DFT results

GaInSTe2, 2D form
functional: PBEsol
average distance from each atom to its closest neighbor: 2.718 Å
distance between the outermost atomic planes: 6.717 Å
cell parameter a: 3.879 Å
average distance from the Ga site to its 3 nearest neighbors: 2.462 Å

Heusler Co2MnTi
functional: PET-OMat-S (machine-learned potential)
bulk modulus K: 148 GPa

Nb5C6 [P63/mcm], on the lattice of Nb5N6
functional: PBE
DOS near EF (about ±0.4 eV): 0.388 states/eV per atom

Cl4Hf [No. 13]
functional: LDA
CBM effective mass: 1.80 m_0

Si3H, sheet, +2% biaxial strain in its plane
functional: HSE06
E_vac − E_VBM: 5.16 eV

MoN2Ta [No. 187]
functional: SevenNet-0 (machine-learned potential)
remark: doubtful: it relaxed to a cell whose proportions differ from the given one's by over 8%
V/N: 10.6 Å3/atom

ordered PdGe0.5Si0.5 [No. 4]
functional: PET-OMat-S (machine-learned potential)
formation energy: -0.37 eV/atom

CGeSi2 [No. 122], under biaxial strain of +2% in the (001) plane
functional: GLLB-SC
hole effective mass mh* harmonically averaged over directions: 0.449 m_0

ordered PbZr0.5Ti0.5O3 [No. 107]
functional: PBEsol
hole effective mass mh* harmonically averaged over directions: 0.496 m_0

FeMnNi6 [No. 123]
functional: WC
DOS near EF (about ±0.2 eV): 0.779 states/eV per atom
spin polarization around the Fermi energy: -28.05 %
largest single-site spin moment (m_max): 3.147 μB

HfTe4V, 2D form
functional: HSE06
largest single-site spin moment (m_max): 1.840 μB

O4Te3 [No. 47]
functional: HSE03
remark: doubtful: the step to a band edge, which was taken from another method's bands, may not hold here
calculated minimum vertical band gap: 0.658 eV

Si4Ti3W [No. 47]
functional: PBE
DOS near EF (about ±0.2 eV): 0.604 states/eV per atom

C6Si5Sn [No. 5], +2.4% (100) biaxial strain, out-of-plane dimension fixed
functional: PBEsol
hole effective mass mh* harmonically averaged over directions: 0.480 m_0
strain energy Es: 20.11 meV/atom
average in-plane stress (σxx + σyy)/2 (tensile > 0): 11.55 GPa

FeIr [No. 166], +3% (0001) biaxial strain, out-of-plane dimension fixed
functional: PBEsol
largest single-site spin moment (m_max): 2.730 μB
strain energy Es: 43.21 meV/atom
average in-plane stress (σxx + σyy)/2 (tensile > 0): 16.87 GPa

Co6FeMn [No. 123], under biaxial strain of +0.8% in the (110) plane
functional: PBE
remark: doubtful
DOS near EF (about ±0.2 eV): 1.195 states/eV per atom
spin polarization around the Fermi energy: -52.28 %
largest single-site spin moment (m_max): 2.581 μB

AlAsGa2P2 [No. 156]
functional: PET-OMat-S (machine-learned potential)
formation energy: -0.44 eV/atom

AuCuPd [No. 10], strained +3.6% in shear between [100] and [010]
functional: PBEsol
total density of states (TDOS) at EF: 0.329 states/eV per atom
strain energy Es: 4.820 meV/atom
tangential stress: 2.914 GPa

HgO3Si [No. 12], at p = 6 GPa
functional: WC
calculated minimum vertical band gap: 0.590 eV

O4SiTi [No. 65], +2% (001) biaxial strain, out-of-plane dimension fixed
functional: rigid-ion Morse (force field)
strain energy Es: 12.61 meV/atom
average in-plane stress (σxx + σyy)/2 (tensile > 0): 10.09 GPa

KNaPt4Se3S3 [Cm], +1.6% biaxial strain in the (001) plane, other dimensions held
functional: HSE06@PBE
calculated bandgap: 1.66 eV

ordered CsSn0.5Ge0.5Br3 [No. 83], under biaxial strain of +1.6% in the (100) plane
functional: PBEsol
lattice parameter c: 5.728 Å
theoretical density: 4.328 g/cc
average distance from each atom to its closest neighbor: 2.989 Å
shortest Br nearest-neighbour distance: 2.738 Å
distance from bromine to the furthest atom in its first coordination sphere: 2.896 Å
relative change in the (100) interplanar spacing: -1.464 %

Sc2AlN3 [P-3m1]
functional: SevenNet-l3i5 (machine-learned potential)
C44: 104.1 GPa
ν_VRH: 0.282
polycrystalline longitudinal sound velocity: 9.031 km s⁻¹
vt (polycrystal): 4.980 km s⁻¹
Debye temperature (elastic): 755.7 K

As2Fe2K [No. 139], uniaxial strain ∥ [110]: -3%
functional: PBE
V/N: 19.6 Å3/atom